DFT results

At the DFT (r2SCAN) level, Ti3Rh (Pm-3n, cubic) shows an interband ε2 at 0.5 eV of 121, an interband ε2 at 0.75 eV of 65, an interband ε2 at 1 eV of 42, an interband ε2 at 1.25 eV of 42, an interband ε2 at 1.5 eV of 44 and an interband ε2 at 2 eV of 26.
According to DFT (r2SCAN), BeAlB (F-43m, cubic) has an interband ε2 at 3 eV of 4.0 and an interband ε2 at 5 eV of 35.
According to r²SCAN+rVV10, La4GaTe2Se (P2/m, monoclinic) has an interband ε2 at 3 eV of 4.2 and an interband ε2 at 5 eV of 8.0.
At the r²SCAN+rVV10 level, Ca4Bi2N (I4/mmm) shows an interband ε2 at 3 eV of 3.5 and an interband ε2 at 5 eV of 8.6.
According to DFT (r2SCAN), VWMoCr (F-43m) has an interband ε2 at 0.5 eV of 64, an interband ε2 at 0.75 eV of 31, an interband ε2 at 1 eV of 27, an interband ε2 at 1.25 eV of 31, an interband ε2 at 1.5 eV of 36 and an interband ε2 at 2 eV of 32.
According to DFT (r2SCAN), Co5AuS8 (F-43m, cubic) has an interband ε2 at 3 eV of 10 and an interband ε2 at 5 eV of 4.9.
According to DFT (r2SCAN), ZrZnInGa (Pmmm, orthorhombic) has an interband ε2 at 3 eV of 18 and an interband ε2 at 5 eV of 13.
At the DFT (r2SCAN) level, LaMn4P12 (Im-3, cubic) shows an interband ε2 at 0.5 eV of 52, an interband ε2 at 0.75 eV of 23, an interband ε2 at 1 eV of 8.8, an interband ε2 at 1.25 eV of 7.7, an interband ε2 at 1.5 eV of 8.1 and an interband ε2 at 2 eV of 11.